B2 ErZn (Pm-3m): calculated and measured properties

### Lattice constant a
| source | value | notes |
|---|---|---|
| GGA-PBE | 3.583 Å | calculated |
| GGA-PBEsol | 3.506 Å | calculated |
| measured | 3.531 Å | CsCl type |